{"compound": "ZrSiO4", "space_group": "I41/amd", "system": "Ca on Si's site", "method": "DD-RSH-CAM", "remark": "this charge state isn't settled", "nearest-neighbour distance dNN of Ca (neighbour: O), charge 0 [Å]": 2.07, "off-center displacement of Ca (charge state 0) [Å]": 0.66, "nearest-neighbour distance dNN of Ca (neighbour: O), charge -2 [Å]": 2.02, "off-center displacement of Ca (charge state -2) [Å]": 0.06}